compound & symmetry & system & method & remark & result & measured \\
\hline
tetragonal BaMgAs & I4/mmm & - & PBEsol & - & N(E) within ~0.2 eV of EF 0.566 states/eV per atom & - \\
D023-ZrGa3 & - & - & PBEsol & - & N(E) within ~0.2 eV of EF 0.234 states/eV per atom & - \\
cubic Cs2CdHgH6 & Fm-3m & - & LDA (VWN) & - & N(E) within ~0.2 eV of EF 0.140 states/eV per atom & - \\
Sn3C2Ge & I-4m2 & - & r2SCAN & doubtful & N(E) within ~0.2 eV of EF 0.060 states/eV per atom & - \\
cubic Mg & Fm-3m & - & PBEsol & - & N(E) within ~0.2 eV of EF 0.464 states/eV per atom; mean carrier speed at the Fermi energy 11.45 10⁵ m/s; GH 15.86 GPa; E_Hill 41.66 GPa; C11 47.45 GPa; C12 32.00 GPa & Mg (hcp, P63/mmc): shear modulus 17 GPa; Mg (hexagonal, P63/mmc): Young's modulus 45 GPa \\
monoclinic Co2CuAl3 & C2/m & biaxially strained by -3.6% in the (001) plane & PBE & - & N(E) within ~0.2 eV of EF 0.607 states/eV per atom; spin polarization P close to the Fermi level -23.23 %; maximum site-projected spin moment 0.516 μB; energy relative to the unstrained structure 28.29 meV per atom; average in-plane stress (tensile positive) -9.906 GPa & - \\
FeCoB2 & Pmn21 & -1.5% biaxial strain in the (010) plane & revPBE & - & N(E) within ~0.2 eV of EF 0.551 states/eV per atom; spin polarization P close to the Fermi level -63.42 %; maximum site-projected spin moment 1.302 μB; energy relative to the unstrained structure 4.618 meV per atom; average in-plane stress (tensile positive) -6.428 GPa & - \\
tetragonal NbAl2 & I4/mmm & at 9 gigapascals & PBE & - & N(E) within ~0.2 eV of EF 0.652 states/eV per atom; mean carrier speed at the Fermi energy 4.813 10⁵ m/s & - \\
orthorhombic TaW & Cmmm & - & LDA & - & N(E) within ~0.2 eV of EF 0.650 states/eV per atom; mean carrier speed at the Fermi energy 7.210 10⁵ m/s & - \\
orthorhombic Cu2Al3 & Immm & [100] axis strained uniaxially by +1.6% & MS2 & - & N(E) within ~0.2 eV of EF 0.346 states/eV per atom & - \\
monoclinic HfTiN2 & C2/m & - & PBEsol & - & N(E) within ~0.2 eV of EF 0.391 states/eV per atom & - \\
rhombohedral Hf3ZrC4 & R-3m & -2.25% strain along the [0001] axis, no transverse cell relaxation & AM05 & - & N(E) within ~0.2 eV of EF 0.142 states/eV per atom & - \\
trigonal TaMoN2 & P3m1 & - & PBEsol & - & N(E) within ~0.2 eV of EF 0.644 states/eV per atom; mean carrier speed at the Fermi energy 2.872 10⁵ m/s & - \\
rhombohedral Ge2C3 & R3m & at the lattice parameters of Si2C3 & r2SCAN & - & N(E) within ~0.2 eV of EF 0.140 states/eV per atom & - \\
hcp Au & P63/mmc & - & rSCAN & - & N(E) within ~0.2 eV of EF 0.281 states/eV per atom; mean carrier speed at the Fermi energy 13.95 10⁵ m/s & - \\
Ni3Cu3Sn2 & Pmm2 & +0.5% uniaxial strain along [001] & PBE & - & N(E) within ~0.2 eV of EF 0.523 states/eV per atom & - \\